First-principles data

the wolframite-type iron(II) molybdate (001) surface (t_film = 7.3 Å) was studied in PBEsol, where its work function Φ equals 5.9 eV.